{"compound": "Sc2S2Se", "space_group": "Immm", "method": "PET-MAD-S 1.6 (machine-learned potential)", "min. optical phonon freq. at Γ (imag. as negative) [cm^-1]": 70.34}
{"compound": "Sr3ZnO4", "space_group": "Cmmm", "method": "PBEsol", "min. optical phonon freq. at Γ (imag. as negative) [cm^-1]": -86.52, "direction-averaged optical dielectric constant": 4.452, "static refractive index n(0) averaged over directions": 2.110}
{"compound": "YHBrI", "space_group": "P63mc", "method": "HSE06+D3", "min. optical phonon freq. at Γ (imag. as negative) [cm^-1]": 11.20}
{"compound": "Pb3SnSeTe3", "space_group": "P4/mmm", "method": "LDA", "min. optical phonon freq. at Γ (imag. as negative) [cm^-1]": -40.10}
{"compound": "ordered In0.5Ga0.5As", "space_group": "Pmn21", "method": "PBEsol", "min. optical phonon freq. at Γ (imag. as negative) [cm^-1]": 38.59, "directionally averaged lattice thermal conductivity κL at room temperature [W m⁻¹ K⁻¹]": 13.15, "κl,avg (300 K, no isotope scattering) [W m⁻¹ K⁻¹]": 13.21, "experiment": "In0.5Ga0.5As (alloy, F-43m): thermal conductivity 0.05 W/(cm K) (polycrystal, lattice part, minimum of the alloy series)"}
{"compound": "SrYScTe4", "space_group": "P2/m", "system": "biaxially strained by +0.8% in the (001) plane", "method": "r²SCAN", "min. optical phonon freq. at Γ (imag. as negative) [cm^-1]": 49.31}
{"compound": "CuAgMnSnSe4", "space_group": "I-4", "method": "PET-OMat-S (machine-learned potential)", "min. optical phonon freq. at Γ (imag. as negative) [cm^-1]": 40.80}
{"compound": "L12 FePd3", "space_group": "Pm-3m", "system": "at 7.5 GPa", "method": "PBEsol", "min. optical phonon freq. at Γ (imag. as negative) [cm^-1]": 147.3}